threefold-coordinated Ge atom with one dangling bond and three Ge neighbours, near the interface between Al$_2$O$_3$ and Ge(001), 0.7 Å into the Ge from interface 1, the upper (001) face of Ge against Al2O3, total charge 0, reaction: Ge-H + H2O → Ge-OH + H2 / r2SCAN+rVV10 (remark: one path at one site in one model; an end point may not be fully relaxed; the path dips below its start; not checked against measurements) / ΔE$_{IS}$ relative to a lone neutral passivated DB and H$_2$O gas: 0.02 eV
threefold-coordinated Si atom bonded to two Si and one O, close to the Al$_2$O$_3$/Si(001) interface, 0.6 Å into the Si from interface 2, the lower (001) face of Si against Al2O3, total charge 0, reaction: Si-F + H2O → Si-OH + HF / HISS (remark: one path at one site in one model; an end point may not be fully relaxed; not checked against measurements) / ΔE$_{IS}$ relative to a lone neutral passivated DB and H$_2$O gas: -0.80 eV / transition-state energy E$_{TS}$ referenced to the isolated neutral passivated dangling bond and H$_2$O(g): 1.26 eV
silicon dangling bond with three carbon back bonds near the interface between SiO$_2$ and the polar surfaces of 4H-SiC, 0.8 Å into the 4H-SiC from interface 1, the Si face, (0001), of 4H-SiC against SiO2, total charge 0, reaction: Si-F + H2O → Si-OH + HF / r2SCAN+rVV10 (remark: one path at one site in one model; not checked against measurements) / ΔE$_{IS}$ relative to a lone neutral passivated DB and H$_2$O gas: -0.55 eV / transition-state energy E$_{TS}$ referenced to the isolated neutral passivated dangling bond and H$_2$O(g): 2.06 eV / product-state energy referenced to the isolated neutral passivated defect and gaseous H$_2$O: -0.12 eV
near-interface Si dangling bond with three O back-bonds at SiO$_2$/Si-strained Si$_{0.5}$Ge$_{0.5}$(001), 3.6 Å into the amorphous SiO2 from interface 2, total charge 0, reaction: Si-Cl + H2O → Si-OH + HCl / HISS (remark: one path at one site in one model; the reactants have a lower arrangement; not checked against measurements) / ΔE$_{IS}$ relative to a lone neutral passivated DB and H$_2$O gas: 0.01 eV
threefold-coordinated Si atom bonded to two Si and one O, close to the SiO$_2$/Si(001) interface, 1.2 Å into the Si from interface 1, total charge 0, reaction: Si-Cl + H2O → Si-OH + HCl / HSE06 (remark: one path at one site in one model; an end point may not be fully relaxed; not checked against measurements) / ΔE$_{IS}$ relative to a lone neutral passivated DB and H$_2$O gas: -0.34 eV / transition-state energy E$_{TS}$ referenced to the isolated neutral passivated dangling bond and H$_2$O(g): 0.95 eV / product-state energy referenced to the isolated neutral passivated defect and gaseous H$_2$O: 0.83 eV